Calculated properties

r2SCAN+rVV10 run on TaY2LiS6 (space group Pnma), nonmagnetic calculation finished: computed smallest valence-to-conduction band separation at the same k-point = 0.22 eV
HSE06 hybrid DFT run on MnTlCsCl6 (space group F-43m) finished: computed smallest valence-to-conduction band separation at the same k-point = 0.82 eV, ρ = 3.69 g/cc, energy relative to competing phases = 107 meV atom⁻¹